rhombohedral CaMgSe₂ (R3m, rhombohedral) / DFT-LDA / electron band mass 0.75 mₑ
Rb2AuBr (Cmcm) / DFT (PBEsol) (remark: doubtful: the gap is so narrow that the bands may be inverted) / electron band mass 0.56 mₑ
tetragonal Zn₂PBr (I-42d, tetragonal) / DFT (PBEsol) / electron band mass 0.15 mₑ
monoclinic RbNaGe₂H₆ (Pm, monoclinic) / DFT (PBEsol) / electron band mass 0.43 mₑ
cubic MgHfIrTl (F-43m, cubic) / rSCAN / electron band mass 1.02 mₑ
monoclinic ZrTeS₄ (P2/m, monoclinic) / MGGAC (remark: doubtful) / electron band mass 0.39 mₑ
NaAgS (P4/nmm) / DFT (PBEsol) (remark: doubtful: the gap is so narrow that the bands may be inverted) / electron band mass 0.08 mₑ
monoclinic H₄CrO₂Br₂ (C2/m, monoclinic) / AM05+U+SOC / electron band mass 1.33 mₑ
monoclinic La₃NOSe₂ (C2/m, monoclinic) / r2SCAN meta-GGA / electron band mass 0.84 mₑ
tetragonal K₂TlTaSe₄ (I-42m, tetragonal) / r2SCAN meta-GGA / electron band mass 1.06 mₑ
KCdP (P63/mmc) / r2SCAN meta-GGA / electron band mass 0.08 mₑ
Al2B3P4Sb (R3m) / DFT (PBEsol) / electron band mass 0.40 mₑ
rhombohedral ZrSi₃Ge₄ (R3m, rhombohedral) / r2SCAN meta-GGA (remark: doubtful) / electron band mass 0.45 mₑ
Ca2TiPbO6 (Fm-3m) / rSCAN / electron band mass 0.38 mₑ
monoclinic Rb₃NaAuICl₂ (Pm, monoclinic) / PBEsol+D3(BJ) / electron band mass 0.63 mₑ
Zn3AsBrCl2 (Pm) / WC / electron band mass 0.20 mₑ
Pb7S5SeTe (R3m) / r2SCAN meta-GGA (remark: doubtful) / electron band mass 0.18 mₑ
rhombohedral ordered Zn₀.₂₅Cd₀.₇₅O₂ (R-3, rhombohedral) / r2SCAN+rVV10 / electron band mass 1.39 mₑ
orthorhombic In₂Ga₂AlAs₅ (Imm2, orthorhombic) / r2SCAN meta-GGA / electron band mass 0.05 mₑ
cubic Sc₅AgSe₈ (F-43m, cubic) / r2SCAN meta-GGA / electron band mass 0.64 mₑ
monoclinic Ba₂La₂O₂Se₃ (C2/m, monoclinic) / DFT (PBEsol) / electron band mass 0.62 mₑ
monoclinic Au₂CaSnS₃Te (Cm, monoclinic) / DFT (PBEsol) / electron band mass 0.21 mₑ
monoclinic Na₂HfCl₂Br₄ (C2/m, monoclinic) / MVS (remark: doubtful) / electron band mass 1.86 mₑ
monoclinic MgZn₃Se₂Te₂ (C2, monoclinic) / DFT (PBEsol) / electron band mass 0.11 mₑ
monoclinic Cs₃RbAg₂Bi₂ (Pm, monoclinic) / DFT (PBEsol) / electron band mass 0.19 mₑ
MgZn4SSe4 (I-4m2) / r2SCAN meta-GGA / electron band mass 0.16 mₑ
cubic ordered Sr₀.₇₅Ba₀.₂₅S (Pm-3m, cubic) / DFT (PBEsol) / electron band mass 0.41 mₑ
In2AuAlSb2P2 (P1) / r2SCAN+rVV10 / electron band mass 0.12 mₑ
orthorhombic Li₂PbGeSe₂S₂ (Fmm2, orthorhombic) / r2SCAN meta-GGA (remark: doubtful) / electron band mass 0.41 mₑ
Si3CN4 (Pm) / r2SCAN meta-GGA / electron band mass 0.52 mₑ
rhombohedral Na₂LiWO₃F₃ (R3, rhombohedral) / r2SCAN meta-GGA / electron band mass 3.20 mₑ
In3Al4As7 (R3m) / r2SCAN meta-GGA / electron band mass 0.08 mₑ